Calculated properties

PBEsol0 run on HfZr2TiO8 [Pmm2] (remark: doubtful: it includes the strain energy of another functional's geometry) finished: HfZr3O8–HfTi3O8 mixing energy (P-4m2 endmembers as reference) = 29.64 meV atom⁻¹